stannite silver zinc tin sulfide by r2SCAN+rVV10 -> bulk modulus B0 65 GPa
trigonal Mn2ZrSe6 in P-3m1 by r2SCAN+rVV10 -> bulk modulus B0 36 GPa
orthorhombic MgVO3(111) in Cmcm by r2SCAN meta-GGA -> ionization energy 4.5 eV
rhombohedral cesium dichloroiodide in R-3m by HSE06 hybrid DFT -> calculated smallest direct gap 3.59 eV, calculated Eg (with SOC) 3.18 eV
Sc4C2As in Cmcm by DFT (PBEsol) (remark: the magnetic order is undecided) -> largest site-resolved magnetic moment 0.13 Bohr magnetons, magnetisation μ0M 0.08 T, magnitude of the spin polarisation P at the Fermi energy 9 %
FeCo in Fd-3m, (331) surface by r2SCAN meta-GGA -> surface energy σ 2.7 J/m2
monoclinic Ti2Nb2C3(31-1) in C2/m by r2SCAN meta-GGA -> r2SCAN Ead(CO) -2.89 eV
cubic AgPd3S4(100) in Pm-3n by r2SCAN meta-GGA (remark: perhaps lowered by a distortion) -> surface energy σ 1.0 J/m2